| Compound | Symmetry | System | Functional | Surface energy per unit area [J/m^2] |
|---|---|---|---|---|
| YRhAu2 | I4/mmm | (100) surface, 4.0 Å film | r²SCAN+SOC | 1.44 |
| orthorhombic Ag7 Pt3 | Pmm2 | (110) surface, 4.6 Å thin film | DFT (r2SCAN) | 1.15 |
| tetragonal As2 Ga4 N1 Sb1 | I-42m | (100) surface, 13.8 Å thin film | DFT-PBEsol | 0.96 |
| cubic Al1 Ni1 Pd1 Ti1 | F-43m | (110) surface, 10.6 Å thin film | SevenNet-l3i5 (machine-learned potential) | 1.33 |